DFT results

PBEsol + Landauer transport predicts that the C11b MoSi2(110) / about 10 Å of melt-quenched TaN / C11b MoSi2(110) junction (minimum-energy sample out of 3 small ones, bottom layer first, close-packed directions ∥) (remark: the same calculation in r2SCAN missed its lab check on sharp joins of pure metals; a learned potential made the glass; sensitive to the cell, as the crystal has few channels) has a specific resistance of 15.5 fΩ m², a mean electron reflection probability of 65.3 % and a Landauer conductance per area of 0.04225 ×10¹⁵ S/m².